Computed values

When the reactant complex of the gas-phase abstraction Al(CH3CH(CH3)O)(CH3)2 + CF3 → Al(CH3C(CH3)O)(CH3)2 + CHF3 (doublet) is calculated with ωB97M-V//ωB97X-D3(BJ) (remark: not checked against measurements), the enthalpy at 298 K relative to the separated reactants is -12.9 kJ/mol.
When the gas-phase oxidative addition RhCl(CO)2 + H2S → RhH(SH)Cl(CO)2 is calculated with transition-state theory with Eckart tunneling on CCSD(T)//ωB97X-D3(BJ) (remark: the same calculation in ωB97M-V missed its lab check on rates; overstated, as the saddle lies below the reactants; may be far slower at low pressure; its basis overbinds saddles with such heavy atoms, so the barrier is probably too low), the log10 of the rate constant in cm³ molecule⁻¹ s⁻¹ (100 °C, high-pressure limit) is -9.8, the log10 of the rate constant in cm³ molecule⁻¹ s⁻¹ (200 °C, high-pressure limit) is -10.5, the log10 of the rate constant in cm³ molecule⁻¹ s⁻¹ (300 °C, high-pressure limit) is -11.0 and the log10 of the rate constant in cm³ molecule⁻¹ s⁻¹ (400 °C, high-pressure limit) is -11.4.
We ran harmonic transition-state theory on optB88-vdW//rev-vdW-DF2 on the reaction Ru(chd)(CO)3* → Ru(CO)3* + chd* on Al-terminated RuAl(100) precovered with 1.2 chd per nm² (1.61 nm² cell, chd: 1,3-cyclohexadiene) (remark: the same calculation in rev-vdW-DF2 missed its lab check on clean surfaces' barriers; a lower path may have been missed; DFT didn't follow the whole path; may be too fast, as any rise to the separated fragments isn't counted) and found that its log10 of the forward rate constant in s⁻¹ (200 °C) is 7.5, its log10 of the forward rate constant in s⁻¹ (300 °C) is 8.6 and its log10 of the forward rate constant in s⁻¹ (400 °C) is 9.3.
When Te_P-V_Ga in GaP (charge +1, spin 3/2, about C3v symmetry, nucleus: P with 4 Ga at 2.35 to 2.38 Å, 6.68 Å from the atom with the most spin, mean of 3 alike) is calculated with DD-PBE0 on HSE06 geometries (remark: the ground state is unsure; the isotropic part lacks core polarization), the isotropic ³¹P hyperfine coupling a is 5.00 MHz and the axial ³¹P hyperfine coupling b (A∥ = a + 2b) is 1.81 MHz.